{"compound": "N₄TiZr₃", "space_group": "Cmmm, no. 65", "system": "neutral Ti-site vacancy (VTi), calculated in a cell of 32 atoms", "method": "DFT-r2SCAN", "DOS within ~0.4 eV of E_F [states/eV per atom]": 0.309}
{"compound": "rock-salt ScS", "space_group": "Fm-3m", "system": "Y substituting for Sc, 1 in 27", "method": "DFT-r2SCAN", "DOS within ~0.4 eV of E_F [states/eV per atom]": 0.506}
{"compound": "Cu₄Si₄Zr₃", "space_group": "C2/m, no. 12", "system": "W incorporated on the Zr sublattice (WZr) (12-fold site), sublattice concentration 1/9", "method": "r²SCAN+SOC", "DOS within ~0.4 eV of E_F [states/eV per atom]": 0.400}
{"compound": "Ba₃CaCd₈Sr₄", "space_group": "R3m, no. 160", "method": "DFT-PBEsol", "DOS within ~0.4 eV of E_F [states/eV per atom]": 0.882, "shear modulus (VRH average) [GPa]": 9.55, "isotropic Young's modulus in the Voigt–Reuss–Hill (VRH) scheme [GPa]": 23.86, "elastic tensor component C11 [GPa]": 47.69, "elastic tensor component C12 [GPa]": 16.83, "elastic tensor component C13 [GPa]": 9.74}
{"compound": "Al₃Cu₂PtZr₃", "space_group": "P31m, no. 157", "system": "neutral Zr-site vacancy (VZr), calculated in a cell of 27 atoms", "method": "MS-PBEl", "DOS within ~0.4 eV of E_F [states/eV per atom]": 0.629}
{"compound": "Ti5MnRh6", "space_group": "P2/m", "system": "neutral Ti vacancy (next to 8 Rh and 4 Ti), 24-atom cell", "method": "DFT-r2SCAN", "DOS within ~0.4 eV of E_F [states/eV per atom]": 0.685, "spin polarisation near the Fermi level [%]": -3.96, "M_tot per cell [μB]": 9.037, "largest atomic spin magnetic moment [μB]": 4.101}
{"compound": "Au₂BiIn₂Sb", "space_group": "P4̄m2, no. 115", "system": "neutral In-site vacancy (VIn) (site 2 of 2), calculated in a cell of 24 atoms", "method": "LAK", "DOS within ~0.4 eV of E_F [states/eV per atom]": 0.392}
{"compound": "C₂Ge₃La₂SiTa₄", "space_group": "I4mm, no. 107", "method": "optB86b-vdW", "DOS within ~0.4 eV of E_F [states/eV per atom]": 0.546}
{"compound": "Cu₃O₄Ti", "space_group": "Cm, no. 8", "system": "Ni incorporated on the Cu sublattice (NiCu) (3-fold site), sublattice concentration 1/9", "method": "r²SCAN+rVV10", "remark": "doubtful: the average over energy may be far from the value at the Fermi level itself, and can even change the other way", "DOS within ~0.4 eV of E_F [states/eV per atom]": 0.280, "spin polarisation near the Fermi level [%]": -16.04}
{"compound": "Ba₂MgPd₄Sb₃", "space_group": "P4̄m2, no. 115", "system": "neutral B at an interstitial site (Bᵢ), calculated in a cell of 30 atoms", "method": "DFT-PBEsol", "DOS within ~0.4 eV of E_F [states/eV per atom]": 0.413}
{"compound": "As₅Ca₈Se", "space_group": "I4̄, no. 82", "method": "DFT (LDA)", "DOS within ~0.4 eV of E_F [states/eV per atom]": 0.498}
{"compound": "Hf₃N₄Ti", "space_group": "P4/mmm, no. 123", "system": "C incorporated on the N sublattice (CN) (next to 2 Hf and 4 Ti), sublattice concentration 1/16", "method": "DFT-PBEsol", "DOS within ~0.4 eV of E_F [states/eV per atom]": 0.330}
{"compound": "InPt₃", "space_group": "P6₃/mmc, no. 194", "system": "neutral Pt-site vacancy (VPt), calculated in a cell of 24 atoms", "method": "r²SCAN+SOC", "DOS within ~0.4 eV of E_F [states/eV per atom]": 0.684}
{"compound": "LaPd4Al3", "space_group": "C2/m", "method": "rSCAN", "DOS within ~0.4 eV of E_F [states/eV per atom]": 0.448}
{"compound": "C₄P₂Sn₂Ti₇W", "space_group": "Aem2, no. 39", "system": "far configuration", "method": "DFT-r2SCAN", "DOS within ~0.4 eV of E_F [states/eV per atom]": 0.414, "binding energy E_b of the defect pair (negative for attraction) [eV]": 0.205}
{"compound": "cubic perovskite BaMoO3", "space_group": "Pm-3m", "system": "K substituting for Ba, 25% K", "method": "DFT (LDA)", "DOS within ~0.4 eV of E_F [states/eV per atom]": 0.342}